{"formula": "an O vacancy in amorphous InGaZnO4 of low density (4.75 g/cm³)", "case": "168-atom sample no. 2", "xc": "HISS + transition-state theory with r2SCAN prefactors", "remark": "a learned potential made the glass; not checked against measurements", "log10 defect diffusivity (cm²/s), 100 °C, EF at conduction band minimum, trapping at q = 0": -38.5, "log10 defect diffusivity (cm²/s), 200 °C, EF at conduction band minimum, trapping at q = 0": -30.3, "log10 defect diffusivity (cm²/s), 300 °C, EF at conduction band minimum, trapping at q = 0": -25.0, "log10 defect diffusivity (cm²/s), 400 °C, EF at conduction band minimum, trapping at q = 0": -21.2}
{"formula": "vacant O site in amorphous In–Ga–Zn oxide (In:Ga:Zn = 2:1:1)", "case": "171-atom supercell, sample 7", "xc": "r2SCAN + transition-state theory", "remark": "a learned potential made the glass; not checked against measurements; corrected for the glass's own relaxation", "log10 defect diffusivity (cm²/s), 100 °C, EF at conduction band minimum, trapping at q = 0": -18.9, "log10 defect diffusivity (cm²/s), 200 °C, EF at conduction band minimum, trapping at q = 0": -15.1, "log10 defect diffusivity (cm²/s), 300 °C, EF at conduction band minimum, trapping at q = 0": -12.6, "log10 defect diffusivity (cm²/s), 400 °C, EF at conduction band minimum, trapping at q = 0": -10.9}
{"formula": "hydrogen interstitial (H_i) in amorphous Ga-Zn oxide with Ga:Zn = 1:5", "case": "150-atom supercell, sample 2", "xc": "HSE06 + transition-state theory with r2SCAN prefactors", "remark": "a learned potential made the glass; the activation energy is too high, to judge by measurements", "log10 defect diffusivity (cm²/s), 100 °C, EF at conduction band minimum, trapping at q = -1": -18.3, "log10 defect diffusivity (cm²/s), 200 °C, EF at conduction band minimum, trapping at q = -1": -14.7, "log10 defect diffusivity (cm²/s), 300 °C, EF at conduction band minimum, trapping at q = -1": -12.4, "log10 defect diffusivity (cm²/s), 400 °C, EF at conduction band minimum, trapping at q = -1": -10.7}
{"formula": "an O vacancy in amorphous In-Ga-Zn oxide (In:Ga:Zn = 3:1:1)", "case": "168-atom sample no. 5", "xc": "HSE06 + transition-state theory with r2SCAN prefactors", "remark": "a learned potential made the glass; not checked against measurements; corrected for the glass's own relaxation", "log10 defect diffusivity (cm²/s), 100 °C, EF at conduction band minimum, trapping at q = 0": -13.9, "log10 defect diffusivity (cm²/s), 200 °C, EF at conduction band minimum, trapping at q = 0": -11.5, "log10 defect diffusivity (cm²/s), 300 °C, EF at conduction band minimum, trapping at q = 0": -9.9, "log10 defect diffusivity (cm²/s), 400 °C, EF at conduction band minimum, trapping at q = 0": -8.9}
{"formula": "an O vacancy in amorphous In-Ga oxide (In:Ga = 2:1)", "case": "180-atom sample no. 5", "xc": "HISS + transition-state theory with r2SCAN prefactors", "remark": "a learned potential made the glass; not checked against measurements; corrected for the glass's own relaxation", "lg(D / cm² s⁻¹) at 100 °C for q = +2": -16.3, "lg(D / cm² s⁻¹) at 200 °C for q = +2": -13.3, "lg(D / cm² s⁻¹) at 300 °C for q = +2": -11.4, "lg(D / cm² s⁻¹) at 400 °C for q = +2": -10.1}
{"formula": "interstitial H in amorphous In-Ga-Zn oxide (In:Ga:Zn = 1:1:2)", "case": "162-atom sample no. 8", "xc": "DD-PBE0 + transition-state theory with r2SCAN prefactors", "remark": "a learned potential made the glass; the activation energy is too high, to judge by measurements", "lg(D / cm² s⁻¹) at 100 °C for q = +1": -16.3, "lg(D / cm² s⁻¹) at 200 °C for q = +1": -13.3, "lg(D / cm² s⁻¹) at 300 °C for q = +1": -11.3, "lg(D / cm² s⁻¹) at 400 °C for q = +1": -10.0}
{"formula": "oxygen vacancy in amorphous mixed Ga–Zn oxide, metal ratio Ga:Zn = 2:1", "case": "168-atom supercell, sample 6", "xc": "HISS + transition-state theory with r2SCAN prefactors", "remark": "a learned potential made the glass; not checked against measurements; the highest saddle's energy is only estimated", "log10 defect diffusivity (cm²/s), 100 °C, EF at conduction band minimum, trapping at q = 0": -45.7, "log10 defect diffusivity (cm²/s), 200 °C, EF at conduction band minimum, trapping at q = 0": -36.2, "log10 defect diffusivity (cm²/s), 300 °C, EF at conduction band minimum, trapping at q = 0": -30.0, "log10 defect diffusivity (cm²/s), 400 °C, EF at conduction band minimum, trapping at q = 0": -25.7}
{"formula": "interstitial hydrogen in amorphous indium gallium zinc oxide (In:Ga:Zn = 1:4:1)", "case": "174-atom supercell, sample 2", "xc": "r2SCAN + transition-state theory", "remark": "a learned potential made the glass; the activation energy is too high, to judge by measurements", "log10 defect diffusivity (cm²/s), 100 °C, EF at conduction band minimum, trapping at q = -1": -18.7, "log10 defect diffusivity (cm²/s), 200 °C, EF at conduction band minimum, trapping at q = -1": -15.1, "log10 defect diffusivity (cm²/s), 300 °C, EF at conduction band minimum, trapping at q = -1": -12.8, "log10 defect diffusivity (cm²/s), 400 °C, EF at conduction band minimum, trapping at q = -1": -11.1}
{"formula": "hydrogen interstitial (H_i) in amorphous In-Ga oxide with In:Ga = 1:2", "case": "180-atom supercell, sample 5", "xc": "HSE06 + transition-state theory with r2SCAN prefactors", "remark": "a learned potential made the glass; the activation energy is too high, to judge by measurements", "log10 defect diffusivity (cm²/s), 100 °C, EF at conduction band minimum, trapping at q = -1": -18.2, "log10 defect diffusivity (cm²/s), 200 °C, EF at conduction band minimum, trapping at q = -1": -14.5, "log10 defect diffusivity (cm²/s), 300 °C, EF at conduction band minimum, trapping at q = -1": -12.1, "log10 defect diffusivity (cm²/s), 400 °C, EF at conduction band minimum, trapping at q = -1": -10.4}
{"formula": "vacant O site in amorphous In–Ga–Zn oxide (In:Ga:Zn = 3:1:2)", "case": "168-atom supercell, sample 7", "xc": "r2SCAN + transition-state theory", "remark": "a learned potential made the glass; not checked against measurements", "lg(D / cm² s⁻¹) at 100 °C for q = +2": -22.3, "lg(D / cm² s⁻¹) at 200 °C for q = +2": -18.1, "lg(D / cm² s⁻¹) at 300 °C for q = +2": -15.4, "lg(D / cm² s⁻¹) at 400 °C for q = +2": -13.5}
{"formula": "O vacancy in a-Ga₂O₃", "case": "180-atom supercell, sample 4", "xc": "HISS + transition-state theory with r2SCAN prefactors", "remark": "a learned potential made the glass; not checked against measurements; corrected for the glass's own relaxation; a lower path may be missing", "lg(D / cm² s⁻¹) at 100 °C for q = +2": -25.5, "lg(D / cm² s⁻¹) at 200 °C for q = +2": -20.2, "lg(D / cm² s⁻¹) at 300 °C for q = +2": -16.8, "lg(D / cm² s⁻¹) at 400 °C for q = +2": -14.4}
{"formula": "interstitial hydrogen in amorphous indium gallium zinc oxide (In:Ga:Zn = 1:3:2)", "case": "168-atom supercell, sample 4", "xc": "r2SCAN + transition-state theory", "remark": "a learned potential made the glass; the activation energy is too high, to judge by measurements", "log10 defect diffusivity (cm²/s), 100 °C, EF at conduction band minimum, trapping at q = -1": -18.3, "log10 defect diffusivity (cm²/s), 200 °C, EF at conduction band minimum, trapping at q = -1": -14.7, "log10 defect diffusivity (cm²/s), 300 °C, EF at conduction band minimum, trapping at q = -1": -12.4, "log10 defect diffusivity (cm²/s), 400 °C, EF at conduction band minimum, trapping at q = -1": -10.8}